Calculated properties

MS-PBEl predicts that tetragonal Au2Nb2Ta (No. 139) (lattice parameters set to Nb2VAu2 values) has an average DOS within approximately ±0.2 eV of the Fermi level of 0.634 states/eV per atom.
DFT-PBEsol gives tetragonal CoGa5U (No. 123) ((001) biaxial strain, ε = +0.5%) an average DOS within approximately ±0.2 eV of the Fermi level of 0.629 states/eV per atom, a ΔE vs. the undeformed cell of 0.558 meV/atom and a mean biaxial stress (tension positive) of 1.118 GPa.
DFT-HSE06 gives Sr2Cu3O5 (Cmmm) (-2% biaxial strain in the (010) plane) an average DOS within approximately ±0.2 eV of the Fermi level of 0.154 states/eV per atom, a ΔE vs. the undeformed cell of 0.060 meV/atom and a mean biaxial stress (tension positive) of -0.183 GPa.
DFT-HSE06 predicts that Pt4Al5In (Cm) has an average DOS within approximately ±0.2 eV of the Fermi level of 0.152 states/eV per atom.
HSE06+D3(BJ) gives orthorhombic STa6Te3 (No. 38) (remark: doubtful) an average DOS within approximately ±0.2 eV of the Fermi level of 0.496 states/eV per atom.
DFT-PBEsol gives UNi4In (F-43m) (+1.5% uniaxial strain along [110]) an average DOS within approximately ±0.2 eV of the Fermi level of 1.525 states/eV per atom, a spin polarization near EF of 30.16 %, a largest atomic spin magnetic moment of 0.300 μB, a ΔE vs. the undeformed cell of 1.718 meV/atom and a longitudinal stress in uniaxial tension (+) or compression (−) of 2.485 GPa.
DFT-PBEsol gives Hf2Ga2C (R-3m) an average DOS within approximately ±0.2 eV of the Fermi level of 0.441 states/eV per atom.
DFT-r2SCAN gives Pt3Ni3Mg2 (Pmmm) an average DOS within approximately ±0.2 eV of the Fermi level of 0.612 states/eV per atom, a spin polarization near EF of -52.67 %, a G_VRH of 78.74 GPa, a Hill-averaged Young's modulus of 205.1 GPa, a largest atomic spin magnetic moment of 0.782 μB and a Poisson's ratio (Voigt–Reuss–Hill average) of 0.302.
SOGGA predicts that tetragonal In5LaSr4 (No. 123) has an average DOS within approximately ±0.2 eV of the Fermi level of 0.589 states/eV per atom.
DFT-HSE06 gives tetragonal O4Pb2Ta (No. 139) an average DOS within approximately ±0.2 eV of the Fermi level of 0.327 states/eV per atom.
DFT-PBEsol predicts that rhombohedral Cr3Fe3Ge2 (No. 155) (lattice parameters set to Cr3Mo3Ge2 values) has an average DOS within approximately ±0.2 eV of the Fermi level of 1.053 states/eV per atom, a spin polarization near EF of 2.37 % and a largest atomic spin magnetic moment of 1.938 μB.
DFT-PBEsol gives Mo4CuGeC2 (P-6m2) (on the lattice of Mo4AuGeC2) an average DOS within approximately ±0.2 eV of the Fermi level of 0.622 states/eV per atom, a G_VRH of 76.75 GPa, a Hill-averaged Young's modulus of 200.8 GPa, an elastic modulus C11 of 303.7 GPa, an elastic modulus C12 of 103.0 GPa and an elastic modulus C13 of 130.4 GPa.
r²SCAN+D3(BJ)-ATM gives tetragonal InMg2Pt2Zn (No. 115) (at 4 gigapascals) an average DOS within approximately ±0.2 eV of the Fermi level of 0.387 states/eV per atom.
DFT-r2SCAN gives a sheet of HfTaS2Se2 (+2.4% biaxial strain in its plane) an average DOS within approximately ±0.2 eV of the Fermi level of 0.402 states/eV per atom, a ΔE vs. the undeformed cell of 12.89 meV/atom and an avg. in-plane σ2D (tension > 0) of 2.295 N/m.
rev-vdW-DF2 predicts that tetragonal AlGaRh4Sc2 (No. 123) has an average DOS within approximately ±0.2 eV of the Fermi level of 0.143 states/eV per atom.
DFT-PBEsol predicts that tetragonal NiTi8 (No. 139) has an average DOS within approximately ±0.2 eV of the Fermi level of 1.701 states/eV per atom.